| formula | symmetry | functional | result |
|---|---|---|---|
| Ba3MgTa2O9 | P-3m1 | r2SCAN meta-GGA | mean Bader charge on barium atoms 1.59 e; mean Bader charge on magnesium atoms 1.77 e; mean Bader charge on tantalum atoms 2.95 e; mean Bader charge on oxygen atoms -1.38 e |
| Fr2LiNbSe4 | Fddd | r2SCAN+rVV10 | mean Bader charge on francium atoms 0.82 e; mean Bader charge on lithium atoms 0.87 e; mean Bader charge on niobium atoms 1.68 e; mean Bader charge on selenium atoms -1.05 e |
| Y2Ni4ZnSi3 | P-4m2 | r2SCAN meta-GGA | mean Bader charge on yttrium atoms 1.76 e; mean Bader charge on nickel atoms -0.75 e; mean Bader charge on zinc atoms 0.01 e; mean Bader charge on silicon atoms -0.18 e |
| Li2Pt(OH)6 | P2_1/c | r2SCAN meta-GGA | mean Bader charge on lithium atoms 0.90 e; mean Bader charge on platinum atoms 1.67 e; mean Bader charge on oxygen atoms -1.18 e; mean Bader charge on hydrogen atoms 0.60 e |
| Li3Ta12O31 | Pm | r2SCAN meta-GGA | mean Bader charge on lithium atoms 0.91 e; mean Bader charge on tantalum atoms 3.02 e; mean Bader charge on oxygen atoms -1.26 e |
| Pd2Pt5P2 | P-1 | r2SCAN meta-GGA | mean Bader charge on palladium atoms 0.09 e; mean Bader charge on platinum atoms -0.18 e; mean Bader charge on phosphorus atoms 0.37 e |
| Ta6MoOs | I4/mmm | r2SCAN meta-GGA | mean Bader charge on tantalum atoms 0.37 e; mean Bader charge on molybdenum atoms -0.38 e; mean Bader charge on osmium atoms -1.83 e |
| Ti8FeCu3 | P4/mmm | r2SCAN meta-GGA | mean Bader charge on titanium atoms 0.70 e; mean Bader charge on iron atoms -1.52 e; mean Bader charge on copper atoms -1.17 e |